Crystal, Space group, System, Theory, Average transverse strain [%]
Al2 N2 Ta1 Ti3, "P-3m1, no. 164", -0.5% uniaxial deformation along [11-20], r²SCAN, 0.116
Cr8 Ir1, "I4/mmm, no. 139", +3% uniaxial deformation along [001], r²SCAN, -0.758